Calculated properties

crystal & system & method & remark & adsorption energy before reaction (negative if bound) [eV] & reaction energy (from the separated reactants to the product) [eV] \\
\hline
clean Si(001)-2×1 & reaction Ge2H6(g) → Ge2H5* + H* (dissociative adsorption) at neighbouring atoms of two dimers in one row (bare Si and bare Si), 2.36 nm² cell & rev-vdW-DF2//r2SCAN+rVV10 & not checked against measurements & -0.67 & -2.24 \\